Crystal	Symmetry	Case	Theory	Remark	Equilibrium activation energy of diffusion as an interstitial, from its most stable site (W-rich) [eV]	Equilibrium activation energy of diffusion as an interstitial, from its most stable site (N-rich) [eV]
NW	Pm-3m, no. 221	dissolved Cd, element-rich limits at μ_i = μ_i(pure element) or where a vacancy formation energy reaches zero, other compounds neglected	PBEsol on r2SCAN geometries	not checked against measurements	4.96	6.06